Calculated properties

formula	system	method	remark	result
Al0.9375Ga0.0625N/In0.0625Ga0.9375N on GaN(0001)	-	HSE06 with spin–orbit coupling	this method failed a lab check: barrier for holes	VBO (Al0.9375Ga0.0625N − In0.0625Ga0.9375N) -0.553 eV
CaGeN2(100) covered by SrO(100)	-	r2SCAN+rVV10	-	work of separation W_sep 1.11 J/m^2; shortest nearest-neighbor distance across the interface 1.85 Å; interface dipole -2.65 eV
PtBi2/SiGe(110) interface	-	r2SCAN with HSE06 band edges	this method failed its lab check	n-type Schottky barrier 0.86 eV; p-type Schottky barrier 0.18 eV
GdB6 on 3C-SiC(001)	-	DFT-r2SCAN	-	energy per unit interface area 2.08 J/m^2
Co2MnSi(111) covered by hexagonal YSi2(11-20)	-	r2SCAN+rVV10	-	work of separation W_sep 4.30 J/m^2; shortest nearest-neighbor distance across the interface 2.22 Å; work function of YSi2 minus that of Co2MnSi -0.14 eV
Pt in place of Ni at the interface of NiSi(101) on Si(111)	1.95×10¹⁴ per cm²	DFT-HSE06	an idealized interface; the same calculation in r2SCAN failed its lab check	dopant energy on the Ni lattice site in the second NiSi atomic layer from the interface, relative to the primary interface site 0.00 eV; ΔE (substituting for Ni in bulk NiSi, relative to the main interface site) 0.22 eV
Rh(001) on CaTiO3(100) (orthorhombic perovskite structure)	-	r2SCAN+rVV10	this method failed a lab check: a work of adhesion's change between two substrates	work of separation W_sep 1.43 J/m^2; metal–substrate work of adhesion W_a (not exceeding 2σ_metal) 1.43 J/m^2; equilibrium contact angle 122 degrees
Ag2ZnSiS4(010) covered by hexagonal ZnS(10-10)	-	r2SCAN+rVV10	-	work of separation W_sep 0.56 J/m^2; shortest nearest-neighbor distance across the interface 2.34 Å; interface dipole 0.01 eV